DFT results

[HSE06 hybrid DFT] CsLaHgBr6 [P312], at 1 GPa: theoretical bandgap energy = 3.23 eV
[DD-r2SCANH] rhombohedral KNbO3 [R3m], +1.5% uniaxial strain along [11-20]: theoretical bandgap energy = 4.04 eV
[HSE06 hybrid DFT] cadmium selenide [R3m, rhombohedral], -3% uniaxial deformation along [1-100], cell otherwise fixed: theoretical bandgap energy = 1.52 eV [measured: unstrained CdSe (phase not stated): band gap 1.7 eV (bulk macrocrystals)]
[evGW0@r2SCAN] cubic BAs [F-43m], -2% uniaxial strain along [001]: theoretical bandgap energy = 1.63 eV [measured: unstrained BAs (zincblende, F-43m): band gap 1.82 eV]
[HSE06 hybrid DFT] Cs2SrF4 (cesium strontium fluoride) [I4/mmm, tetragonal], at 2 gigapascals: theoretical bandgap energy = 7.81 eV
[HSE06 hybrid DFT] Na2CdGeSe4 [I-4]: theoretical bandgap energy = 2.53 eV
[rVV10] InBr2I [P-1, triclinic], at 2 gigapascals (remark: doubtful: it relaxed to a cell whose proportions differ from the given one's by over 8%): theoretical bandgap energy = 1.57 eV
[DD-r2SCANH] In2S3 [R-3c], +4.5% shear strain between [0001] and [1-100]: theoretical bandgap energy = 1.78 eV [measured: unstrained In2S3 (β, I41/amd): band gap 2.1 eV (indirect)]